Computed values

When a top Ga atom (originally bonded to 3 N and 3 F) carrying 3 Cl (the surface has 3 F fewer) on GaN(0001), with three F for every four top Ga atoms (cell area 1.40 nm²) is calculated with r2SCAN+rVV10 (remark: a state may be metastable; the polar slab has an unscreened field), the atoms-in-molecules (AIM) Bader charge of Ga is 1.70 e, the total Bader charge of the ligands is -1.76 e, the outward displacement of the Ga atom is -0.11 angstrom, the shortest Ga-surface bond distance, d_min is 1.93 angstrom and the number of remaining Ga–surface bonds is 3. We ran ωB97M-V//PBE0-D3(BJ) on the gas-phase reaction Hf(NH2)3(NMe2) → Hf(NH2)3 + NMe2 (remark: not checked against measurements; a structure keeps a stray imaginary mode) and found that its bond dissociation enthalpy (BDE) at 298 K is 387.2 kJ mol⁻¹, its Gibbs free energy change of the reaction at 298 K and 1 bar is 334 kJ mol⁻¹, its Gibbs free energy change of the reaction at 500 K and 1 bar is 297 kJ mol⁻¹ and its Gibbs free energy change of the reaction at 700 K and 1 bar is 261 kJ mol⁻¹. When the adsorbed product of the step Ta(NMe2)5 → Ta(NMe2)4* + NMe2* on bare Mo(110) surface (adsorption density 0.89 nm⁻²) is calculated with r2SCAN on r2SCAN+rVV10 geometries (remark: the product may have lower forms), the work function Φ of the adsorbate/substrate system is 2.62 eV. We ran LAK on r2SCAN geometries on heavily doped InP (F-43m) with 3.12% substitution of In by Cd ([Cd] = 6.1×10²⁰ cm⁻³) (periodic doping, neutral charge state, lattice vectors held at pristine r2SCAN+rVV10 values, SOC off) (remark: not checked against measurements) and found that its EV(doped) − EV(undoped) with the host cores aligned is 0.085 eV, its remaining spectral weight at the top of the valence band is 96 %, its Cd share of the VB edge is 2.4 %, its energy shift of the bottom of the conduction band on doping, with the cores of the host atoms lined up is 0.059 eV, its remaining spectral weight at the bottom of the conduction band is 99 % and its Cd contribution to the conduction band minimum is 0.7 %.